Calculated properties

Formula; Space group; Case; Functional; Remark; Result
gaseous OsS2; -; name: osmium disulfide; PBE0-D3(BJ)//ωB97X-D3(BJ); -; quintet–triplet electronic energy gap (EQ − ET) 0.40 eV
(Zn, Ta) co-doped layered hexagonal AlN with 33.3% Zn and 16.7% Ta on the cation sites, layers held flat; -; stress-free, one quasi-random Al24Zn16Ta8N48 cell; HSE06 on r2SCAN+rVV10 geometries; not checked against measurements; "valence-band-edge shift from the wurtzite phase, referenced to the anions -0.33 eV; conduction band edge position relative to the wurtzite conduction band edge, aligned at the anions -0.30 eV"
isolated Mo adatom on Cu(110) under 3% biaxial tensile strain; -; -; transition-state theory on r2SCAN+rVV10; "not checked against measurements; the adatom is metastable, as it's lower once it enters or rearranges the surface"; "adatom hop rate per path along the second-easiest diffusion direction at 25 °C 1.1e-09 s⁻¹; adatom hop rate per path along the second-easiest diffusion direction at 100 °C 2.2e-05 s⁻¹; adatom hop rate per path along the second-easiest diffusion direction at 250 °C 1.7 s⁻¹; adatom hop rate per path along the second-easiest diffusion direction at 400 °C 900 s⁻¹"
aqueous [LaF(OH)(H2O)6]⁺; -; distorted dodecahedral, singlet; B3LYP-D4/C-PCM with no outer waters; -; maximum harmonic vibrational wavenumber 3841 cm^-1
one H substituting for O in amorphous In-Ga-Zn oxide (In:Ga:Zn = 3:1:1); -; charge +1, with H bonded to Ga at 1.66 Å, In at 1.99 Å, and 2.56 Å from the nearest O; r2SCAN; "a learned potential made the glass; this method's wavenumbers just missed their lab check"; "highest hydrogen mode frequency, harmonic 1491 cm^-1; Bader charge of H -0.44 e"
monoclinic HfO2; P21/c; Al on Hf's site next to a vacancy of O, charge 0, spin 1/2, on the O site with 3 Hf at a mean 2.08 Å, about C1 symmetry, nucleus: O with 3 Hf at 2.05 to 2.13 Å, 4.51 Å from the atom with the most spin; r2SCAN on HSE06 geometries; -; "CQ(¹⁷O) 1.86 MHz; local spin population from Voronoi analysis 0.055 electrons"
the gas-phase dissociation SeMe(iPr) → Se(iPr) + CH3; -; -; r2SCAN-D4//ωB97X-D3(BJ); not checked against measurements; bond dissociation energy at 0 K 2.46 eV
O interstitial near the amorphous HfO2/amorphous InGaZn4O7 interface; -; 4.3 Å into the amorphous HfO2 from interface 1, bonded to 2 Hf + 1 O at charge +2, bonded to 3 Hf at charge -2; r2SCAN; "one site in one model; one charge is only metastable; the glass itself may hold the carrier; not converged with the cell's size; the same calculation in HSE06 missed its lab check"; "Et − Ev (+2/0), a-InGaZn4O7 0.04 eV; Et − Ev (+1/0), a-InGaZn4O7 -0.64 eV; Et − Ev (0/-1), a-InGaZn4O7 1.48 eV"